Computed values

alpha-Sr2VO4 (I4/mmm), P substituting for O (next to 1 V), 1 in 20 by r²SCAN -> N(E) within ~0.4 eV of E$_{F}$ 0.242 states/eV per atom, spin polarization ratio near the Fermi energy 89.95 %, total magnetization of the cell 3.985 Bohr magnetons, largest atomic spin magnetic moment 0.760 Bohr magnetons
F$_{18}$Ge$_{2}$SnSr$_{3}$ (#155) by SevenNet-l3i5+D3(BJ) (machine-learned potential) -> formation energy from the elements -3.13 eV per atom
Ba$_{6}$PtSb$_{2}$ (#157) by r²SCAN+SOC -> N(E) within ~0.4 eV of E$_{F}$ 0.881 states/eV per atom
Hf2ZrTaSi2 (Fmm2) by HSE -> calculated band-gap energy 0.00 eV
LaCoN3 (P-1), (100) surface, 4.0 Å film by GGA-PBEsol -> E$_{vac}$ − E$_{CBM}$ 2.80 eV
Sc5RhGa4 (P4/mmm), (110) surface, 4.7 Å film by r²SCAN -> electron work function 3.67 eV
hexalithium uranate (#166), O-site F, 1 in 24 by r²SCAN -> total magnetization of the cell 1 Bohr magnetons, largest atomic spin magnetic moment 0.872 Bohr magnetons
Pt$_{3}$S$_{2}$Se$_{6}$Sn (#6), two-dimensional structure, 2 layers by rVV10 (remark: doubtful) -> E$_{vac}$ − E$_{CBM}$ 5.12 eV
Ge$_{11}$Si (#5), Si-site In, 1 in 4 by HSE -> calculated maximum gap around the Fermi energy 0.581 eV, calculated highest occupied to lowest unoccupied eigenvalue gap 0.000 eV
Ba2Ag4BiAs3 (P-4m2) by r²SCAN+SOC (remark: doubtful) -> N(E) within ~0.4 eV of E$_{F}$ 0.267 states/eV per atom
Al$_{3}$As$_{2}$GaP$_{2}$ (#160), neutral Cu interstitial defect, 32-atom cell by r²SCAN -> maximum change in position of a host atom 0.099 Å
CrIr (#51) by GGA-PBEsol (remark: doubtful) -> Fermi velocity averaged over the Fermi surface 3.730 10⁵ m/s
Ca2Ru3O8 (C2/m) by r²SCAN -> N(E) within ~0.4 eV of E$_{F}$ 0.420 states/eV per atom, spin polarization ratio near the Fermi energy -41.21 %, largest atomic spin magnetic moment 1.305 Bohr magnetons
La3RuIn (R3c), Mg substituting for In, 1 in 6 by HSE -> N(E) within ~0.4 eV of E$_{F}$ 0.590 states/eV per atom
Nb$_{3}$Se (#223) by HSE -> N(E) within ~0.4 eV of E$_{F}$ 0.452 states/eV per atom
Ga$_{2}$HfTi$_{2}$ (#127), Ga-site Hg, 25% Hg by r²SCAN -> N(E) within ~0.4 eV of E$_{F}$ 0.974 states/eV per atom
TlAlMo2O8 (P-3m1), (10-10) surface, 4.8 Å film by r²SCAN -> electron work function 4.74 eV
As$_{2}$Ga$_{3}$P (#36), (010) surface, 10.2 Å film by PBEsol+D3(BJ) -> E$_{vac}$ − E$_{CBM}$ 3.93 eV
Ir3Rh2 (I4/mmm), Co substituting for Rh, 1 in 10 by r²SCAN -> ΔE$_{sub}$ 0.18 eV
Co$_{10}$CuNi (#156) by SevenNet-0 (machine-learned potential) -> G$_{VRH}$ 58.24 GPa, Young's modulus E in the Hill approximation 154.5 GPa, C$_{11}$ 249.3 GPa, C$_{12}$ 132.9 GPa, C$_{13}$ 74.54 GPa, C$_{33}$ 274.3 GPa
Ag$_{6}$Al$_{2}$La (#123), neutral Ag vacancy defect (14-fold site), 36-atom cell by optB88-vdW -> N(E) within ~0.4 eV of E$_{F}$ 0.458 states/eV per atom
CaN$_{4}$P$_{2}$ (#9), neutral Ca vacancy defect, 28-atom cell, from the pure elements by BEEF-vdW (remark: doubtful: it includes the strain energy of another functional's geometry) -> defect formation enthalpy ΔH$_{f}$ 7.13 eV
cesium silver indium chloride (#139), Cl-site Se, 1 in 18 by r²SCAN+D4 -> total magnetization of the cell 1 Bohr magnetons, largest atomic spin magnetic moment 0.555 Bohr magnetons
Mo$_{2}$Ti (#139), (110) surface, 4.4 Å film by GGA-PBEsol -> surface energy per unit area 2.80 J/m²